glassy W0.4Pb0.36Te0.24Ox by r2SCAN+rVV10 (remark: a learned potential made the glass) → cv (harmonic, 100 K) 0.150 J g⁻¹ K⁻¹, cv (harmonic, 150 K) 0.198 J g⁻¹ K⁻¹, cv (harmonic, 200 K) 0.232 J g⁻¹ K⁻¹, cv (harmonic, 250 K) 0.258 J g⁻¹ K⁻¹, cv (harmonic, 300 K) 0.277 J g⁻¹ K⁻¹, cv (harmonic, 400 K) 0.304 J g⁻¹ K⁻¹
a-Co–Fe–Zr–B (57 at.% Co, 28 at.% Fe, 7 at.% Zr and 8 at.% B) by r2SCAN meta-GGA (remark: a learned potential made the glass) → volumetric mass density 8.09 g/cm^3
a-Fe–Hf–B (67 at.% Fe, 8 at.% Hf and 25 at.% B) by r2SCAN meta-GGA (remark: a learned potential made the glass) → cv (harmonic, 100 K) 0.198 J g⁻¹ K⁻¹, cv (harmonic, 150 K) 0.279 J g⁻¹ K⁻¹, cv (harmonic, 200 K) 0.330 J g⁻¹ K⁻¹, cv (harmonic, 250 K) 0.363 J g⁻¹ K⁻¹, cv (harmonic, 300 K) 0.385 J g⁻¹ K⁻¹, cv (harmonic, 400 K) 0.411 J g⁻¹ K⁻¹
glassy SiLaOx (Si:La = 78:22) by r2SCAN+rVV10 (remark: a learned potential made the glass) → average La Born effective charge Z* 3.87 e, average O Born effective charge Z* -1.80 e, average Si Born effective charge Z* 3.27 e